DFT results

## BaNiGe in C2/m
r2SCAN results
average QTAIM charge of Ba: 1.23 e
average QTAIM charge of Ni: -0.44 e
average QTAIM charge of Ge: -0.79 e

## Y5Ir4Au in P4/mmm
r2SCAN results
average QTAIM charge of Y: 1.70 e
average QTAIM charge of Ir: -1.77 e
average QTAIM charge of Au: -1.40 e

## Ni3Ti3Te2O16 in Cm
r²SCAN+U results
average QTAIM charge of Ni: 1.44 e
average QTAIM charge of Ti: 2.38 e
average QTAIM charge of Te: 3.43 e
average QTAIM charge of O: -1.14 e

## V5MoAl2 in I4/mmm
r2SCAN results
average QTAIM charge of V: 0.30 e
average QTAIM charge of Mo: -1.05 e
average QTAIM charge of Al: -0.22 e